DFT results

| Compound | Symmetry | System | Method | Remark | Result |
|---|---|---|---|---|---|
| ZrIr3B4 | P63/m | r2SCAN structure | PBEsol | - | product ρλ of resistivity and mean free path (constant mean free path, along a) 30.0 ×10⁻¹⁶ Ω m²; product ρλ of resistivity and mean free path (constant mean free path, along c) 11.1 ×10⁻¹⁶ Ω m²; product ρλ of resistivity and mean free path (constant mean free path, from the conductivity's mean over directions) 19.1 ×10⁻¹⁶ Ω m² |
| bond-breaking step that turns adsorbed CH3CHCH3 into adsorbed CH3CCH3 plus hydrogen adatom on N/Ti-terminated TiN(100) | - | - | RPBE//rev-vdW-DF2 | - | activation barrier from the adsorbed reactant 1.84 eV |
| amorphous SiO2 surface at a coverage of 4.1 Si-CH3 groups per nm² | - | Hf atom (in Cl3Hf; bonded to 3 Cl, and to O of the surface) of reacted HfCl4 (split into Cl3Hf (on O) and Cl (on Si)), surface coverage 0.69 nm⁻² | HSE06 ΔSCF on r2SCAN+rVV10 geometries | not checked against measurements; one small patch, and a learned potential made the glass; other products may be lower; less sure for a transition metal in a compound | core-level Hf 4f7/2 binding-energy shift (relative to Hf bonded to 4 Cl in gaseous HfCl4) -1.50 eV |
| HfO2 on (0001) GaN | - | O atom (bonded to 1 Ga at 1.83 Å and 1 Hf at 1.94 Å with an angle of 161°; 1.0 Å into the amorphous HfO2 from the interface at the Ga face (0001) of GaN) in a stack | r2SCAN ΔSCF on HSE06 geometries | atoms' shifts narrowly missed their lab check; one small model of the interface | core-level O 1s binding-energy shift (relative to the mean line inside the amorphous HfO2) -0.61 eV |
| clean NiSi(010) (Pnma setting, b the shortest axis) | - | C atom (in C4H10AlO; bonded to 3 H and C; one of 2 alike) of reacted AlMe2(OiPr) (split into C4H10AlO (on Ni and Si) and CH3 (on Si)), surface coverage 0.44 nm⁻² | r2SCAN+rVV10 | the thin slab distorts; the surface is metastable, as it has a lower form; other products may be lower | bond length C-H 1.09 Å; bond length C-C 1.51 Å; height above the adsorbate-free surface's top heavy atom 3.2 Å |
| bixbyite Y2O3 | - | point defect Ag_Y, at the 8a Wyckoff position with 6 O nearest neighbours, average distance 2.28 Å | r2SCAN with HSE06 band edges | - | zero phonon line (electron capture at charge -1) 3.00 eV; relaxation energy (electron capture at charge -1) 1.14 eV; mean phonon energy (electron capture at charge -1) 52 meV; lower bound on the Huang Rhys factor (electron capture at charge -1) 21.8; classical barrier to nonradiative capture (electron capture at charge -1) 0.76 eV; emission width at 300 K (electron capture at charge -1) 0.66 eV |
| aqueous complex formation ([Ni(H2O)6]^2+ + C2H3O3^- = [Ni(C2H3O3)(H2O)4]^+ + 2 H2O) | - | ligand, in any protonation state: glycolate | PBE0-D3(BJ)/SMD//B3LYP-D4 with no outer waters | the same calculation in ωB97M-V/SMD missed its lab check; the method's mean absolute error on like measurements is 8.8 log units | log10 of the binding constant at 25 °C 7.0 |
| missing O atom near the interface of SiO2 with 4H-SiC(1-100) | - | distance to interface 2 = 1.2 Å, in a-SiO2, Si coordination number 2 | HSE06 | one site in one model; shallow levels aren't counted; the defect moves or rebonds away from this site | stable charge with the Fermi level at the VBM of 4H-SiC 2 e; stable charge with the Fermi level at the CBM of 4H-SiC -2 e |